Calculations on volume diffusion of Sb in fcc Rh with RPBE (remark: the same calculation in r2SCAN missed its lab check) yield an energy of the substitutional Sb above the most stable state of Sb there of 0.00 eV and an energy of the pair of substitutional Sb and a vacancy on Rh sites above the most stable state of Sb there of 1.30 eV.